Q: What does r2SCAN+rVV10 give for amorphous Si88B12 oxynitride with 51% N (remark: a learned potential made the glass)?
A: The density (d) is 2.649 g cm⁻³, the Young's modulus (Y) is 151.166 GPa, the mean cation coordination number is 3.871, the mean bond distance is 1.667 Å and the ΔEf is -1.846 eV/atom.

Task: estimate the r2SCAN+rVV10 result for amorphous Y44Zr25Al22Hf9 oxide (remark: a learned potential made the glass).
Answer: density (d) 5.407 g cm⁻³, Young's modulus (Y) 135.193 GPa, mean cation coordination number 6.158, mean bond distance 2.167 Å and ΔEf -3.672 eV/atom